{"compound": "Al3NbO6", "space_group": "C2/m, #12", "method": "r2SCAN meta-GGA", "density [g/cm^3]": 4.49, "decomposition energy (negative if stable) [meV per atom]": 133, "crystal binding energy relative to isolated atoms [eV per atom]": 6.42}
{"compound": "InAlNbSe5", "space_group": "C2, #5", "method": "r2SCAN+rVV10", "energetic preference for ferromagnetism over the lowest-lying alternative ordering [meV per magnetic atom]": -6}
{"compound": "TlNiInI6", "space_group": "P312, #149", "method": "r2SCAN+U+rVV10", "enthalpy of formation [eV per atom]": -0.48}
{"compound": "Th2PTe", "space_group": "R-3m, #166", "method": "r2SCAN+rVV10", "calculated bandgap [eV]": 0.00}
{"compound": "YMn2AlC", "space_group": "Cmcm", "method": "r2SCAN meta-GGA", "maximum local magnetic moment [Bohr magnetons]": 2.44, "saturation magnetic polarisation Js [T]": 0.00, "magnitude of the spin polarization at the Fermi level [%]": 0.00, "energetic preference for ferromagnetism over the lowest-lying alternative ordering [meV per magnetic atom]": -99}
{"compound": "Fe2Ni2Ir", "space_group": "P4/nmm, #129", "method": "r2SCAN meta-GGA", "mean atomic volume [A^3/atom]": 12.1}
{"compound": "orthorhombic lanthanum titanium trioxide", "method": "r2SCAN meta-GGA", "elastic shear modulus [GPa]": 73, "Young's modulus [GPa]": 191}
{"compound": "LaMnNiSi2", "space_group": "P4/nmm", "method": "r2SCAN meta-GGA", "B0 [GPa]": 103}
{"compound": "indium antimonide (InSb)", "space_group": "R-3m, #166", "method": "r2SCAN with spin-orbit coupling", "r2SCAN+SOC band gap [eV]": 0.00}
{"compound": "SrVO3", "space_group": "R-3m", "method": "r2SCAN meta-GGA", "maximum local magnetic moment [Bohr magnetons]": 0.81, "saturation magnetic polarisation Js [T]": 0.00, "magnitude of the spin polarization at the Fermi level [%]": 0.00, "energetic preference for ferromagnetism over the lowest-lying alternative ordering [meV per magnetic atom]": -5}
{"compound": "ZrTiCrMn3(21-30) slab", "space_group": "P6_3mc, #186", "method": "r2SCAN meta-GGA", "γ_surf [J/m^2]": 1.98}
{"compound": "D019 Fe3Ge", "space_group": "P63/mmc", "method": "r2SCAN meta-GGA", "elastic shear modulus [GPa]": 57, "Young's modulus [GPa]": 151}
{"compound": "TiMoMn4", "space_group": "F-43m, #216", "method": "r2SCAN meta-GGA", "magnetic moment [μB/atom]": 0.00}
{"compound": "V3Te2Se", "space_group": "Pmma", "method": "r2SCAN+rVV10", "magnetic moment [μB/atom]": 0.00}
{"compound": "Ag4RuO5", "space_group": "P-1, #2", "method": "r2SCAN meta-GGA", "maximum local magnetic moment [Bohr magnetons]": 1.25, "energetic preference for ferromagnetism over the lowest-lying alternative ordering [meV per magnetic atom]": -36}
{"compound": "K4TiMn2As4", "space_group": "I-42m", "method": "r2SCAN+rVV10", "density [g/cm^3]": 3.45, "crystal binding energy relative to isolated atoms [eV per atom]": 3.23}